Calculated properties

According to rev-vdW-DF2, adsorbed CH3NCH2CH2N on Al/Ni-terminated NiAl(110) has a nearest-neighbour N_ads–Al_surf distance of 1.90 Å, a nearest-neighbour N_ads–Ni_surf distance of 1.99 Å, a C-N bond length of the adsorbed species of 1.47 Å and a C–C bond length in the adsorbate of 1.53 Å.

At the rev-vdW-DF2 level, (CH3)3CN adsorbed on the (110) facet of Al3Ta with Al as the terminating layer shows a nearest-neighbour N_ads–Al_surf distance of 1.87 Å, a nearest-neighbour N_ads–Ta_surf distance of 2.45 Å, a maximum C-C bond length within the adsorbate of 1.54 Å and a C-N bond length of the adsorbed species of 1.50 Å.

According to r2SCAN+rVV10, NH3 on a-Al2O3 with 7.2 F per nm² (coverage 0.90 per nm², intact) (remark: one small patch, and a learned potential made the glass; the surface is metastable, as it has a lower form; a bond of the surface opens) has a shortest interfacial N-Al bond, adsorbate N to substrate Al of 2.00 Å and a largest change in d(N–H) from the free to the adsorbed molecule of 0.011 Å.

At the rev-vdW-DF2 level, Al(N(CH3)2)3 adsorbed on Al/Rh-terminated RhAl(110) precovered with 12.4 F per nm² (1.77 nm² cell) (remark: the surface itself rearranges; the layer rearranges into a higher form than its reference, and a lower one may exist; an adsorbed state may be short-lived; the layer has a lower arrangement that the search missed; may include a further rebuilding of the surface) shows a nearest-neighbour N_ads–Al_surf distance of 2.04 Å, a longest intra-adsorbate Al-N bond length of 1.93 Å and a longest intra-adsorbate C-N bond length of 1.50 Å.